{"compound": "In4NAsBi2", "space_group": "P3m1, no. 156", "method": "PET-OMat-S (machine-learned potential)", "frequency of the lowest Γ-point optical mode (negative values denote imaginary frequencies) [cm⁻¹]": 15.43}
{"compound": "InGaAs2", "space_group": "P3m1, no. 156", "system": "in the unit cell of InGaSb2", "method": "LDA", "frequency of the lowest Γ-point optical mode (negative values denote imaginary frequencies) [cm⁻¹]": 55.79}
{"compound": "Ga3AlNP3", "space_group": "R3m, no. 160", "method": "PET-MAD-S 1.6 (machine-learned potential)", "frequency of the lowest Γ-point optical mode (negative values denote imaginary frequencies) [cm⁻¹]": 71.04}
{"compound": "In5P2As3", "space_group": "I-4m2, no. 119", "method": "PBEsol", "frequency of the lowest Γ-point optical mode (negative values denote imaginary frequencies) [cm⁻¹]": 41.55}
{"compound": "Co2Ag2CuRh", "space_group": "C2/m, no. 12", "method": "PBEsol", "frequency of the lowest Γ-point optical mode (negative values denote imaginary frequencies) [cm⁻¹]": 24.19}
{"compound": "TiHf2VO8", "space_group": "C222, no. 21", "method": "MACE-MPA-0 (machine-learned potential)", "frequency of the lowest Γ-point optical mode (negative values denote imaginary frequencies) [cm⁻¹]": -163.5}
{"compound": "MnCo5Ga6", "space_group": "Cmmm, no. 65", "method": "PET-OMat-S (machine-learned potential)", "frequency of the lowest Γ-point optical mode (negative values denote imaginary frequencies) [cm⁻¹]": 94.68}
{"compound": "C5H5FBrN", "space_group": "P21/m", "method": "r²SCAN+D4", "frequency of the lowest Γ-point optical mode (negative values denote imaginary frequencies) [cm⁻¹]": 38.71, "mean high-frequency relative permittivity": 2.828, "orientationally averaged refractive index in the long-wavelength limit": 1.682}
{"compound": "IrNiCu2", "space_group": "C2/m, no. 12", "method": "PBEsol", "frequency of the lowest Γ-point optical mode (negative values denote imaginary frequencies) [cm⁻¹]": 111.0}
{"compound": "Ir3Ag2Cu2", "space_group": "I4mm, no. 107", "method": "SevenNet-l3i5 (machine-learned potential)", "frequency of the lowest Γ-point optical mode (negative values denote imaginary frequencies) [cm⁻¹]": 38.09}
{"compound": "Nb6WSi", "space_group": "Pm-3", "method": "SevenNet-0 (machine-learned potential)", "frequency of the lowest Γ-point optical mode (negative values denote imaginary frequencies) [cm⁻¹]": 99.82}
{"compound": "Al2Ga4SbPAs4", "space_group": "Cm", "method": "PBEsol", "frequency of the lowest Γ-point optical mode (negative values denote imaginary frequencies) [cm⁻¹]": 59.12}